First-principles data

crystal & system & method & remark & result \\
\hline
rutile (titanium dioxide) & Tc on the Ti site, charge 0, spin 3/2, about D2h symmetry, nucleus: Ti with 6 O at 1.92 to 1.99 Å, 3.57 Å from the atom with the most spin, mean of 4 alike & HSE06 hybrid DFT & not checked against measurements & nuclear quadrupole coupling constant C$_Q$ of ⁴⁷Ti -17.0 MHz; EFG asymmetry parameter η 0.22 \\
m-hafnium oxide & Ti-In pair (Ti$_\text{Hf}$–In$_\text{Hf}$), charge 0, spin 1/2, about C1 symmetry, nucleus: Ti with 7 O at 1.89 to 2.27 Å, part of the defect, 2.05 Å from the atom with the most spin & r2SCAN on HSE06 geometries & not checked against measurements; a lower, rearranged state exists & nuclear quadrupole coupling constant C$_Q$ of ⁴⁷Ti 12.0 MHz \\
tetragonal strontium titanate & Os on the Ti site, charge +2, spin 1, about C1 symmetry, nucleus: Ti with 6 O at 1.88 to 2.01 Å, 3.94 Å from the atom with the most spin & DD-PBE0 on HSE06 geometries & not checked against measurements; some of the distortion may be the host's own & nuclear quadrupole coupling constant C$_Q$ of ⁴⁷Ti 9.62 MHz \\
w-aluminum nitride & Ti-C pair (Ti$_\text{Al}$–C$_\text{N}$), charge +1, spin 1/2, about C3v symmetry, nucleus: Ti with 3 N at 1.92 Å and 1 C at 1.97 Å, part of the defect, 1.97 Å from the atom with the most spin & HSE06 hybrid DFT & not checked against measurements & nuclear quadrupole coupling constant C$_Q$ of ⁴⁷Ti 37.2 MHz; EFG asymmetry parameter η 0.00 \\